Calculated properties

formula	space group	case	theory	calculated E_gap [eV]	measured
monoclinic Sc2Ti2O7	C2/m	uniaxial strain ∥ [100]: +1.5%	HSEsol	5.37	-
trigonal AlBN2	P-3m1	pressure: 1 GPa	DFT-LDA	1.90	-
Ba8Bi4OH2	I4/mmm	-	r2SCAN meta-GGA	0.90	-
orthorhombic H2HgSnO4	Pmc21	-	HSE06@PBE	1.72	-
K5PS4Cl2	Amm2	-	DFT (PBE)	2.77	-
rhombohedral Mg5Zn2O7	R-3m	uniaxial strain ∥ [11-20]: +3%	DFT (PBEsol)	2.84	-
rhombohedral GaAlAsSb	R3m	-	GW (G0W0 from PBE)	0.96	-
Hf2Ru3N5	I4/mmm	-	SCAN	0.00	-
orthorhombic Ta2O5	Cmmm	[001] axis strained by +3%, remaining dimensions unchanged	DFT (PBE)	2.11	unstrained Ta2O5 (phase not stated): band gap = 4.0 eV
ZnSiN2	R-3m	-	HSE06@PBE	3.61	-
hexagonal Co2Pt2SiGe	P-6m2	-	DFT-LDA	0.00	-
monoclinic Sc2GaAl2Sb5	Cm	Cm-ordered, unlike-pair fraction 50%	B3LYP	1.81	-